{"formula": "CrCu2Se4", "sg": "#121", "case": "freestanding sheet, thickness 1 layer", "xc": "DFT-LDA", "electron affinity [eV]": 4.79}
{"formula": "half-Heusler SnCoTa", "case": "Hf-for-Ta substitution, 1 of 8 replaced", "xc": "HSE06 hybrid DFT", "calculated widest gap near the Fermi level [eV]": 1.144, "calculated gap between filled and empty levels [eV]": 0.000}
{"formula": "Zn3Ag2Au6", "sg": "#12", "case": "(100) surface, 13.9 Å thick film", "xc": "SG4", "work function [eV]": 4.59}
{"formula": "cobalt chromate", "sg": "#63", "case": "(110) surface, 13.4 Å thick film", "xc": "HSE12s", "largest spin moment on one atom [μB]": 2.742}
{"formula": "Ag2ThNa2Se4", "sg": "#12", "case": "(001) surface, 20.8 Å thick film", "xc": "HSE06 hybrid DFT", "ionization potential [eV]": 4.44}
{"formula": "AuYSi", "sg": "#189", "case": "(10-10) surface, 6.0 Å thick film", "xc": "HSE12", "remark": "doubtful: it includes the strain energy of another functional's geometry", "surface energy [J/m2]": 1.68}
{"formula": "Sn3TiS7Te", "sg": "#156", "case": "Se-for-S substitution (site 2 of 7), 1 of 21 replaced", "xc": "HSE06+D3(BJ)", "density of states within about 0.4 eV of the Fermi level [states/eV per atom]": 0.201}
{"formula": "B4P2AsSb", "sg": "#8", "case": "(010) surface, 8.4 Å thick film", "xc": "HSE06 hybrid DFT", "surface energy [J/m2]": 1.57}
{"formula": "ZrTi5N", "sg": "Cm", "xc": "BEEF-vdW", "volume [Å³/atom]": 16.3}
{"formula": "PbN3Cl", "sg": "P21/m", "xc": "HSE06 hybrid DFT", "lattice constant a [Å]": 5.466, "lattice constant b [Å]": 4.245, "lattice constant c [Å]": 7.693}
{"formula": "SrPtIn4", "sg": "Cmcm", "case": "(110) surface, 8.8 Å film", "xc": "PET-OMat-S (machine-learned potential)", "surface energy [J/m2]": 0.61}
{"formula": "GaMgNO", "sg": "#29", "case": "(100) surface, 8.4 Å thick film", "xc": "DFT (PBEsol)", "surface energy [J/m2]": 1.57}
{"formula": "Rh3MgB", "sg": "#5", "case": "Zn-for-Mg substitution, 1 of 6 replaced", "xc": "r2SCAN+SOC", "remark": "doubtful: it includes the strain energy of another functional's geometry", "substitution energy [eV]": 0.63}
{"formula": "FeGeOS", "sg": "P212121", "case": "(010) surface, 3.6 Å film", "xc": "DFT-LDA", "magnetic moment [μB/atom]": 0.00}
{"formula": "VScSb", "case": "(001)-oriented film, ~13 Å thick, indexed on the ordered crystal's axes", "xc": "r2SCAN meta-GGA", "calculated band gap [eV]": 0.00}
{"formula": "Ga2Pd9NiMn2", "sg": "#8", "case": "close dopant pair", "xc": "DFT (PBEsol)", "density of states within about 0.4 eV of the Fermi level [states/eV per atom]": 0.859, "spin polarisation near the Fermi level [%]": 3.72, "largest spin moment on one atom [μB]": 3.798}
{"formula": "Al4Co2Ru3Ta", "sg": "#38", "xc": "r2SCAN meta-GGA", "remark": "without LO-TO splitting", "highest zone-center phonon [cm-1]": 390}
{"formula": "NbLi2O3", "sg": "#12", "case": "Cd-for-Li substitution (site 3 of 3), 1 of 12 replaced", "xc": "r2SCAN+D3(BJ)-ATM", "remark": "doubtful: it includes the strain energy of another functional's geometry", "substitution energy [eV]": 4.20}
{"formula": "ZnRhSr", "sg": "#62", "case": "(110) surface, 7.7 Å thick film", "xc": "HSE06 hybrid DFT", "calculated band gap [eV]": 0.00}
{"formula": "TlVF2", "case": "(11-20)-oriented film, about 10 Å thick, orientation given in the ordered crystal's axes, with indium in place of the outermost thallium", "xc": "r2SCAN meta-GGA", "density of states within about 0.2 eV of the Fermi level [states/eV per atom]": 0.178, "spin polarisation near the Fermi level [%]": 22.70, "largest spin moment on one atom [μB]": 2.430}
{"formula": "Be2MgS3", "sg": "#9", "case": "Te-for-S substitution (next to 2 Be), 1 of 18 replaced", "xc": "HSE06 hybrid DFT", "calculated widest gap near the Fermi level [eV]": 3.637, "calculated gap between filled and empty levels [eV]": 3.637}
{"formula": "AlIr2HfSr", "sg": "#119", "case": "(100) surface, 8.5 Å thick film", "xc": "HLE17", "density of states within about 0.2 eV of the Fermi level [states/eV per atom]": 0.484}
{"formula": "Sb2Si2O7", "sg": "#12", "xc": "evGW@r2SCAN", "calculated band gap [eV]": 4.35}
{"formula": "Ir2PbGe", "sg": "Pmc21", "xc": "DFT-LDA", "remark": "doubtful: it includes the strain energy of another functional's geometry", "energy of mixing from IrGe and IrPb in the Pnma structure [meV/atom]": 142.8}